Calculated properties

Au₂(Se₂O₅)(SeO₃)₂ (space group C2/c), Oᵢ, in equilibrium with the competing phases the host would decompose into by r²SCAN with HSE06 band edges => E_form at the VBM (q = +2) 0.87 eV, E_form at the VBM (q = +1) 0.73 eV, E_form at the VBM (q = 0) 1.22 eV, E_form at the VBM (q = -1) 4.78 eV, E_form at the VBM (q = -2) 7.07 eV
Ge₃Sb₂O₉ (space group P6₃/m), V_O, Wyck. 6h, x/a = 0.26, y/b = 0.19, z/c = 0.25, allowed chemical potentials that minimize the defect's E_f by r²SCAN+rVV10 with HSE06 band edges (remark: From another starting structure this defect rearranged the whole cell, so a lower form exists, its energies are upper limits, and its levels may be wrong) => E_form at the VBM (q = 0) 0.99 eV, E_form at the VBM (q = -1) 4.44 eV, E_form at the VBM (q = -2) 8.18 eV
zinc-blende GaN (space group F-43m), Sn on Ga's site, in the growth that favours it most by r²SCAN with HSE06 band edges => E_form at the VBM (q = +1) -0.23 eV, E_form at the VBM (q = 0) 2.75 eV
kesterite Ag₂ZnSnTe₄, Ag_Zn, growth conditions most conducive to defect formation by r²SCAN+rVV10 with HSE06 band edges => E_form at the VBM (q = 0) 0.56 eV, E_form at the VBM (q = -1) 0.65 eV